Within PBE0-D3(BJ), the gas-phase reaction cyclo[CH(SiCl3)CHCHCHCH] → cyclo[C(SiCl2)CHCHCHCH] + HCl is found to have a magnitude of the transition state's imaginary frequency of 466 cm-1, a C-H distance in the transition state (breaking bond) of 1.855 Å, a Si-Cl distance in the transition state (breaking bond) of 2.578 Å and a Cl-H distance in the transition state (forming bond) of 1.386 Å.